Simulation summary

At the DFT-LDA level, orthorhombic CaMg5ZnCu [Imm2, No. 44] (remark: doubtful: the cell and its end members may not have kept one structure) shows an energy relative to the composition-weighted average of CaMg5Cu2 and CaMg5Zn2 in their Immm forms of 5.739 meV per atom.